TS2 for the aqueous H$_{2}$O$_{2}$ oxidation of the Ga-P bond in the Ga(OH)$_{2}$(H$_{2}$O)-PH$_{2}$ cluster model of GaP, 4 further explicit waters, etchant at 1 mol/L, multistep oxidation; at this point: 2 H transfers / B3LYP-D4/C-PCM / d(Ga–P) for the bond to the leaving group 2.364 angstrom / imaginary-mode frequency ν$_{i}$ (magnitude) 1102 cm⁻¹
H transfer to the surface, BH$_{2}$OC(CH$_{3}$)(CHC(CH$_{3}$)(O))* → BHOC(CH$_{3}$)(CHC(CH$_{3}$)(O))* + H*, on Ru(10$\bar{1}$1) / harmonic transition-state theory on r2SCAN+rVV10//rev-vdW-DF2 (remark: the same calculation in rev-vdW-DF2 missed its lab check on barriers; a lower, chelated state may have been missed; further bonds break past the saddle) / log10 k$_{f}$(200 °C) in s⁻¹ 13.0 / log10 k$_{f}$(300 °C) in s⁻¹ 13.1 / log10 k$_{f}$(400 °C) in s⁻¹ 13.1
c-indium sesquioxide, Na replacing In, C2 site of the In sublattice, net charge -2 / HSE06 hybrid DFT / nearest-neighbor Na–O distance (2 O atoms) 2.25 angstrom / harmonic sodium–oxygen stretch constant for the 2 closest oxygen atoms 2.1 eV/Å² / Na–O distance (3rd to 4th nearest O atoms) 2.38 angstrom / spring constant for stretching between sodium and the 3rd to 4th closest oxygen atoms 0.8 eV/Å² / d(Na–O) for the 5th–6th nearest O atoms 2.40 angstrom / Na–O stretching force constant for the 5th to 6th nearest O atoms 0.6 eV/Å²
amorphous In-Ga oxide (In:Ga = 1:1), In atom (bonded to 5 O; 3.34 Å from the defect) at an O vacancy holding two H (charge 0; as two H on metals; the missing O was bonded to 2 In and 1 Ga; nearest metals Ga at 1.7 Å, In at 2.2 Å, In at 2.2 Å, In at 3.6 Å and Ga at 3.7 Å) / HSE06 on r2SCAN geometries (remark: such values missed their lab check, which had only other elements; a learned potential made the glass) / QCC C_Q for In-115 166 MHz
As vacancy carrying 2 added F near the interface of an Al$_{2}$O$_{3}$ layer on Ga-terminated GaAs(001), 1.7 Å into GaAs from interface 1 (cation-terminated top (001) face of GaAs, in contact with Al$_{2}$O$_{3}$) / HISS (remark: one site in one model; includes a wider rearrangement of the stack; not checked against measurements) / passivation energy gain relative to 2 free F atoms (positive = bound), for charge -1 both with and without the added atoms 10.01 eV
amorphous In-Ga-Zn-O (In:Ga:Zn = 1:1:2), Zn atom (bonded to 4 O; 3.02 Å from the defect) at interstitial H (charge -1; as a hydroxyl; nearest metals Ga at 2.3 Å, Zn at 2.5 Å, Ga at 2.5 Å, Ga at 2.8 Å and Zn at 3.0 Å) / r2SCAN meta-GGA (remark: not checked against measurements; a learned potential made the glass; metals trap two of the electrons, and in HSE06 such forms are almost never as stable as charge +1; includes a lasting rearrangement of the glass; without the cell's charged background, about 0.2 eV higher per unit of positive charge; with the core hole its sign may differ) / initial-state Zn 1s core-level binding energy shift relative to the Zn average in the defect-free film -0.01 eV / defect-induced initial-state shift in the Zn 1s binding energy of the same atom -0.14 eV
single Bi adatom at a square-microfacet (A-type) step on the Ag(111) surface / r2SCAN+rVV10 (remark: this method missed its lab check on metal adatoms) / E$_{ad}$ at the lower side of the step edge (isolated-atom reference, negative = stable) -3.335 eV
Mg-Hf co-doped h-BN-like GaN (16.7% Mg, 16.7% Hf of cation sites), constrained to be planar, epitaxially strained to the (0001) plane of the wurtzite phase at +2% biaxial strain, single Ga$_{32}$Mg$_{8}$Hf$_{8}$N$_{48}$ SQS / DFT (PBEsol) (remark: not checked against measurements) / relative energy with respect to the wurtzite film 230.1 meV per formula unit
germanium, Sb–vacancy pair (E center), at the measured lattice, charge 0, spin 1/2, about Cs symmetry, nucleus: Ge with 4 Ge at 2.45 to 2.46 Å, 4.09 Å from the atom with the most spin, mean of 2 alike / DD-PBE0 on HSE06 geometries / N↑ − N↓ in the atom's Voronoi cell 0.035 electrons
amorphous In-Ga oxide (In:Ga = 3:1), O atom (neighbours In at 2.07 Å (which has 6 O), In at 2.10 Å (4 O), In at 2.11 Å (5 O); 2.62 Å from the defect) at an O vacancy holding one H (charge -1; as H on metal; the missing O was bonded to 4 In; nearest metals In at 1.7 Å, In at 2.3 Å, In at 2.4 Å, In at 2.7 Å and In at 3.2 Å) / HSE06 on r2SCAN geometries (remark: such values missed their lab check; a learned potential made the glass; it may ionize in a larger cell; metals trap two of the electrons, and in HSE06 such forms are almost never as stable as charge +1) / ¹⁷O quadrupolar coupling constant C_Q 4.47 MHz / electric field gradient asymmetry parameter 0.58
amorphous InGaO_x (In/Ga = 1/5), O atom (bonded to 1 In and 2 Ga; 2.27 Å from the defect) at an O vacancy holding two H (charge +2; as one H on metal and a hydroxyl; the missing O was bonded to 3 Ga; nearest metals Ga at 1.9 Å, Ga at 2.2 Å, Ga at 2.3 Å, In at 3.5 Å and Ga at 3.7 Å) / r2SCAN meta-GGA (remark: such values missed their lab check; a learned potential made the glass) / ¹⁷O quadrupolar coupling constant C_Q 5.67 MHz / electric field gradient asymmetry parameter 0.47
single Zr adatom at a square-microfacet (A-type) step on the Rh(111) surface / r2SCAN+rVV10 (remark: this method missed its lab check on barriers; the slab's magnetism may be an artefact) / migration barrier on the upper terrace, by hopping 0.281 eV / energy barrier for hops parallel to the step, at its lower edge 0.370 eV / activation energy for hopping down over the step edge, starting at the upper edge 0.811 eV / ES barrier for descent by hopping, E$_{saddle}$(step) − E$_{saddle}$(terrace) 0.909 eV / step-descent barrier by exchange, from the upper step edge 0.352 eV / ΔE$_{ES}$ for the exchange mechanism, E$_{TS}$(descent) − E$_{TS}$(terrace) 0.450 eV